{"formula": "ordered W₀.₅Mo₀.₅S₂(100)", "sg": "No. 7", "xc": "band alignment (HSE06, as a correction to r2SCAN+rVV10)", "min(CBO, VBO) with respect to rutile TiO₂ (HSE06) [eV]": -2.75, "hole barrier height from rutile TiO₂ (HSE06) [eV]": -2.75, "HSE06 electron injection barrier from rutile TiO₂ at the most stable facet [eV]": 0.84}
{"formula": "Ag2Al2TeS3", "sg": "C2", "case": "(001) surface", "xc": "band alignment (HSE06, as a correction to r2SCAN+rVV10)", "remark": "from the mean of two faces 0.4 eV apart", "min(CBO, VBO) with respect to rutile TiO₂ (HSE06) [eV]": -1.91, "hole barrier height from rutile TiO₂ (HSE06) [eV]": -1.91, "HSE06 electron injection barrier from rutile TiO₂ at the most stable facet [eV]": 1.14}
{"formula": "RbPaBr₆ (rubidium protactinium bromide)", "sg": "No. 166", "case": "(010) surface plane", "xc": "band alignment (HSE06, as a correction to r2SCAN+rVV10)", "min(CBO, VBO) with respect to rutile TiO₂ (HSE06) [eV]": -0.71, "hole barrier height from rutile TiO₂ (HSE06) [eV]": -0.71, "HSE06 electron injection barrier from rutile TiO₂ at the most stable facet [eV]": 0.47}
{"formula": "Al₅Si₄C₄N₅(112̄0)", "sg": "No. 156", "xc": "band alignment (HSE06, as a correction to r2SCAN+rVV10)", "min(CBO, VBO) with respect to rutile TiO₂ (HSE06) [eV]": -3.49, "hole barrier height from rutile TiO₂ (HSE06) [eV]": -3.49, "HSE06 electron injection barrier from rutile TiO₂ at the most stable facet [eV]": 1.46}
{"formula": "ZnInGa2As3Te", "sg": "Pmn21", "case": "(010) surface", "xc": "band alignment (HSE06, as a correction to r2SCAN+rVV10)", "min(CBO, VBO) with respect to rutile TiO₂ (HSE06) [eV]": -3.13, "hole barrier height from rutile TiO₂ (HSE06) [eV]": -3.13, "HSE06 electron injection barrier from rutile TiO₂ at the most stable facet [eV]": 0.73}